Calculated properties

compound & symmetry & system & theory & ionization potential [eV] \\
\hline
Re2SSeTe2 & P-1 & sheet, 3 layers & HISS & 5.5 \\